Calculated properties

With LC-ωPBE-D3(BJ)/SMD//B3LYP-D4, we obtain for the aqueous oxidation of the Si-Ge bond in SiH2(OH)-GeH3, a cluster model of SiGe, by peracetic acid with HF (3 further explicit waters, etchant at 1 mol/L, its parts already together, a second alternative to the lowest path found, multistep oxidation) (remark: this method missed its lab check; ωB97M-V's barriers for Ge and SiGe are far above those from measured etch rates) a Gibbs energy barrier at 25 °C (largest rise from the reactants or any minimum reached first) of 109.3 kJ/mol.
With B3LYP-D4/C-PCM with 12 explicit outer waters, we obtain for [Sr(C4H4O6)(H2O)6] (solvent: water) (dodecahedral, singlet, ligand bound by 2 carboxyl O, protonated at alcohol O ×2; ligand, in any protonation state: L-tartrate) a mean bond length from Sr to the ligand's carboxyl O of 2.614 Å, a mean bond length from Sr to water of 2.668 Å, a number of hydrogen bonds donated to the outer waters of 9 and a number of hydrogen bonds accepted from the outer waters of 7.
Calculations on an ordered monolayer of the carboxylic acid C13H23F3O2 (R-COOH → RCOO* + H*, R = 12,12,12-trifluorododecyl, H* on a surface anion) on bare wurtzite ZnO(10-10) (packing density 2.98 molecules/nm², 1 per supercell) with rev-vdW-DF2 (remark: this kind of calculation missed its lab check; such tilts were far too large) yield a tilt of the tails from the surface normal of 55 degrees.
With PBEsol on r2SCAN geometries, we obtain for Li substituted at the Ta position in non-crystalline TaC (mean across local environments, one per site) (remark: not checked against measurements; a learned potential made the glass; some hops don't start from their lowest state; only 2 sites gave a value; sites were chosen for an easy hop of the host's atom) a binding energy to a neighbouring Ta vacancy (positive if they attract) of -0.20 eV.
With optB88-vdW//rev-vdW-DF2, we obtain for Al(CH3CH(CH2)CH3)3 adsorbed on Al/Sc-terminated Al3Sc(111) precovered with 2.5 CH3CH(CH2)CH3 per nm² (surface cell area 2.03 nm²) (remark: the same calculation in rev-vdW-DF2 missed its lab check on clean surfaces) an adsorption energy (negative if bound) of -1.49 eV and a change in adsorption energy from the clean surface (positive if weaker) of 0.19 eV.
Calculations on a Zn atom (bonded to 4 O; 3.13 Å from the defect) at interstitial H (charge +1; as a hydroxyl; nearest metals Ga at 2.5 Å, In at 2.6 Å, In at 2.7 Å, Ga at 2.9 Å and Zn at 3.0 Å) in amorphous indium gallium zinc oxide with an atomic ratio of In:Ga:Zn = 1:1:2 with r2SCAN (remark: such values missed their lab check; a learned potential made the glass) yield a quadrupole coupling C_Q of ⁶⁷Zn of -24.5 MHz and a field-gradient asymmetry η of 0.61.
With LAK on r2SCAN geometries, we obtain for an O atom (bonded to 1 In and 3 Zn; 3.94 Å from the defect) at interstitial H (charge +1; as a hydroxyl; nearest metals Zn at 2.4 Å, Zn at 2.5 Å, Zn at 2.5 Å, Zn at 2.7 Å and In at 3.2 Å) in amorphous indium gallium zinc oxide with an atomic ratio of In:Ga:Zn = 1:1:4 (remark: such values missed their lab check; a learned potential made the glass) a quadrupole coupling C_Q of ¹⁷O of -3.17 MHz.
With r2SCAN, we obtain for Be replacing Mo in molybdenum mononitride (MoN) (Pnma) a Bader charge of Be of 1.73 e, a magnetic moment of Be of 0 μB, a relaxation volume of -3.9 Å³ and a shortest Be-N distance of 1.73 Å.